At the MACE-MPA-0 (machine-learned potential) level, Cu₂Pt₂Co (R3̄m) shows a shear modulus (Hill average) of 81.34 GPa, a Young's modulus (Hill average) of 214.9 GPa, an elastic constant C11 of 339.7 GPa, an elastic constant C12 of 152.4 GPa, an elastic constant C13 of 126.3 GPa and an elastic constant C33 of 318.0 GPa.